* cubic ReO3 (Pm-3m), started as Im-3: DFT (LDA) ΔH_f -1.95 eV atom⁻¹ [measured: formation enthalpy = -605 kJ/mol (298 K)]
* NbP (Fm-3m): DFT-PBE ΔH_f -0.65 eV atom⁻¹
* Cs2PtCl3I3 (R3m): GW (G₀W₀@PBE) theoretical electronic band gap 3.13 eV
* Zn2STe (P3m1), -2.25% biaxial strain in the (11-20) plane: PET-OMat-S (machine-learned potential) ΔE vs. the undeformed cell 7.161 meV/atom, average in-plane stress (tensile positive) -2.091 GPa
* willemite-II N4Si3 (I-43d, no. 220): PBE0@PBE theoretical electronic band gap 6.24 eV [measured: N4Si3 (amorphous): band gap = 5.0 eV (approximate value)]
* monoclinic CsLuO8S2 (C2/m, no. 12), +0.5% biaxial strain in the (100) plane: PBE+D3(BJ) electron effective mass 0.65 mₑ
* orthorhombic lead bismuth niobium oxide Pb2BiNbO6 (Amm2, no. 38): DFT-PBE V/N 18.3 A^3/atom
* tetragonal Pd-Co compound PdCo4 (I4/mmm, no. 139): MACE-MPA-0 (machine-learned potential) Voigt–Reuss–Hill shear modulus 93.00 GPa, E_VRH 240.2 GPa, C11 328.1 GPa, C12 81.94 GPa, C13 162.2 GPa, C33 260.5 GPa